With LDA, we obtain for Ge2BiSbTe5 (Cm) (remark: doubtful: the cell and its end members may not have kept one structure) an E_mix (ref. Ge2Bi2Te5 and Ge2Sb2Te5, both Cm) of 2.262 meV atom⁻¹.